First-principles data

At the DFT-r2SCAN level, the C_O–Al_Si complex in α-quartz SiO2 [P3221] (charge +3, C1 symmetry, atom: the defect's C, with 1 O and 1 Si as neighbours) (remark: the structure may be metastable in r2SCAN) shows a single-atom (Einstein) wavenumber (stiffest axis, with all other atoms held) of 1812 cm-1, a single-atom (Einstein) wavenumber (middle axis, with all other atoms held) of 355 cm-1 and a single-atom (Einstein) wavenumber (softest axis, with all other atoms held) of 321 cm-1. According to ωB97M-V/SMD//B3LYP-D4, the second transition state in the aqueous cleavage of the Si-Si bond of Si(OH)3-SiH3 (a cluster model of silicon) by HF2⁻ (3 further explicit waters, etchant at 1 mol/L, associative path; at this point: Si-Si breaks and H transfer) has a Si-Si Wiberg bond order (bond to the leaving group) of 0.14, an intrinsic atomic orbital charge on the central Si of 1.96 e and an intrinsic atomic orbital charge on the leaving Si of -0.31 e. According to DFT-r2SCAN, an O atom (bonded to 1 Ga and 3 Zn; to 1 Ga and 2 Zn without the defect; 3.69 Å from the defect) at an O vacancy (charge +2; the missing O was bonded to 1 Ga and 2 Zn; nearest metals Zn at 2.6 Å, Zn at 2.8 Å, Zn at 2.9 Å, Ga at 2.9 Å and Ga at 3.5 Å) in non-crystalline InGaZnO4 (remark: such values missed their lab check; a learned potential made the glass) has a quadrupole coupling C_Q of ¹⁷O of 3.40 MHz and a field-gradient asymmetry η of 0.80. At the PBE0-D3(BJ)//ωB97X-D3(BJ) level, the gas-phase ion-pair dissociation e⁻ + SiFCl → SiCl⁺ + F⁻ + e⁻ (remark: not checked against measurements) shows a thermochemical threshold energy at 0 K of 10.35 eV. According to HSE06-D3(BJ)//r²SCAN+rVV10, the reaction N-H* + Ru(tmm)(CO)3 → N-Ru(CO)3(tmm·H)* (Ru(tmm)(CO)3 = tricarbonyl(trimethylenemethane)ruthenium) at a full inhibitor layer of benzotriazole (bound by benzotriazole + NH2* → C6H4N3* + NH3; 3.4 per nm²) on amorphous Si3N4 film surface with NH2 and NH site densities of 4.3 and 4.3 nm⁻², respectively (1.16 nm² cell) (remark: not checked against measurements; its edge-sharing tetrahedra may be unusually reactive; one patch of a glass that a learned potential made; the slab has a lower form) has a reaction energy (from the separated reactants to the adsorbed products) of 1.95 eV. At the RPBE//rev-vdW-DF2 level, the reaction CH3C(CH)OH* → CH2C(CH)OH* + H* on Ni(111) shows an activation barrier from the adsorbed reactant of 0.93 eV. At the binary-encounter-Bethe (BEB) theory on Hartree-Fock orbitals with an ωB97M-V threshold level, gaseous SnCl3(OtBu) (name: (tert-butoxo)trichlorotin) (remark: not checked against measurements) shows a total electron-impact ionization cross section at 12 eV of 0.161 Å², a total electron-impact ionization cross section at 15 eV of 1.70 Å², a total electron-impact ionization cross section at 20 eV of 6.96 Å², a total electron-impact ionization cross section at 30 eV of 14.7 Å², a total electron-impact ionization cross section at 50 eV of 21.5 Å² and a total electron-impact ionization cross section at 70 eV of 23.0 Å². At the r²SCAN ΔSCF on r²SCAN+rVV10 geometries level, a Cl atom (bonded to Mo) of intact adsorbed MoO2Cl2 on bare, unpassivated (101) surface of the anatase polymorph of TiO2 (coverage 0.86 per nm²) (remark: not checked against measurements; partly dissociated, with a bond stretched by over 18%) shows a core-level Cl 2p3/2 binding-energy shift (relative to Cl bonded to Mo in gaseous MoO2Cl2) of -2.15 eV, an initial-state part of the Cl 2p3/2 shift (relative to Cl bonded to Mo in gaseous MoO2Cl2) of -0.73 eV and a final-state (screening) part of the Cl 2p3/2 shift (relative to Cl bonded to Mo in gaseous MoO2Cl2) of -1.42 eV.